First-principles data

compound; space group; system; method; lowest optical phonon at the zone centre (negative if imaginary) [cm⁻¹]
CdSnTe4Zn2; I-4; -1.5% uniaxial strain along [001]; PET-OMat-S (machine-learned potential); 37.21
CGe3PbSi3; Amm2; +0.75% biaxial strain in the (010) plane; HSE06; 53.87
CdI2-type S2Si; -; +2.25% uniaxial strain along [11-20]; rev-vdW-DF2; 223.9
1T-PdSe2; -; -1% uniaxial strain along [0001]; MACE-MPA-0 (machine-learned potential); 98.24